Formula & System & Method & Remark & Result \\
\hline
sinoite (disilicon dinitride oxide) & nitrogen–oxygen defect pair (N$_{\mathrm{O}}$–O$_{\mathrm{N}}$), charge -1, spin 1/2, about C1 symmetry, nucleus: O with 2 Si at 1.62 to 1.67 Å, part of the defect, 2.87 Å from the atom with the most spin & DFT-HSE06 & this charge is never the stable one & ¹⁷O HFC principal value A$_{ii}$ (lowest in magnitude) -0.07 MHz; ¹⁷O A-tensor eigenvalue of intermediate magnitude 0.41 MHz; principal component of A(¹⁷O) with the largest absolute value 0.41 MHz; core-polarisation term of the isotropic ¹⁷O HFCC -0.03 MHz \\
indium zinc oxide (amorphous, 5 In per 1 Zn) & In atom (bonded to 6 O; 3.77 Å from the defect) at an O vacancy (charge 0; the missing O was bonded to 3 In; nearest metals In at 1.8 Å, In at 1.9 Å, In at 2.4 Å, Zn at 3.0 Å and In at 3.8 Å) & LAK on r²SCAN geometries & such values missed their lab check, which had only other elements; a learned potential made the glass; the sign means little, as η is near 1 & C_Q(¹¹⁵In) 119 MHz \\
extra Ge atom in PSG with P:Si = 1:8 & ε$_F$ = E$_g$/2, referenced to the VBM & DFT-r2SCAN & not checked against measurements; the glass is a bond-switching model; no lower charge was tried & stable charge state q 0.00 e \\
threefold-coordinated Si atom bonded to two Si and one O, close to the HfO$_2$/Si(001) interface & 0.4 Å into the Si from interface 1, the upper (001) face of Si against HfO2, total charge 0, reaction: Si-F + H2O → Si-OH + HF & HISS + transition-state theory with a kT/h prefactor & one path at one site in one model; an end point may not be fully relaxed; more than one step, with one saddle converged; not checked against measurements & common logarithm of the forward rate coefficient in s⁻¹, with zero-point correction, at 125 °C 3.4; common logarithm of the forward rate coefficient in s⁻¹, with zero-point correction, at 400 °C 7.5 \\